First-principles data

At the r2SCAN+rVV10 level, Na2LiIrBr6 in R3 shows an electron band mass of 3.80 m_0.

At the r2SCAN+rVV10 level, PSe in P2$_1$/c shows an electron band mass of 1.40 m_0.

At the r2SCAN+U level, YNiPuO$_6$ in P$\bar{3}$1c shows an electron band mass of 24.00 m_0.

According to r2SCAN+rVV10, Cs$_2$ReBr$_4$Cl$_2$ in C2/m has an electron band mass of 14.00 m_0.

At the DFT (r2SCAN) level, BaCrSeO$_6$ in C2 shows an electron band mass of 20.00 m_0.

According to r2SCAN+rVV10, C$_{16}$H$_{13}$N$_3$O$_5$S in P$\bar{1}$ has an electron band mass of 8.60 m_0.

According to r2SCAN+rVV10, C$_8$H$_{12}$MnN$_{10}$O$_2$ in Cc has an electron band mass of 29.00 m_0.

At the DFT (r2SCAN) level, Na$_3$LiSn$_2$O$_6$ in C2/m shows an electron band mass of 0.38 m_0.

According to DFT (r2SCAN), RbPdCr$_2$O$_8$ in P$\bar{3}$ has an electron band mass of 3.90 m_0.

According to r2SCAN+rVV10, InSiPo in R$\bar{3}$m has an electron band mass of 0.13 m_0.

According to r2SCAN+rVV10, Tl$_2$CdSnSe$_4$ in I$\bar{4}$2m has an electron band mass of 0.51 m_0.

According to r2SCAN+rVV10, Fr$_3$K$_2$AgSb$_2$ in R$\bar{3}$m has an electron band mass of 0.18 m_0.

At the r2SCAN+rVV10 level, Janus SnSeS in P3m1 shows an electron band mass of 0.40 m_0.

At the r2SCAN+rVV10 level, Ca$_2$MgAs$_2$ in Cmc2$_1$ shows an electron band mass of 0.38 m_0.

At the DFT (r2SCAN) level, Na$_2$BaOS in Cmcm shows an electron band mass of 0.45 m_0.

At the r2SCAN+rVV10 level, ordered CdTe$_{0.5}$Se$_{0.5}$ in I$\bar{4}$2d shows an electron band mass of 0.10 m_0.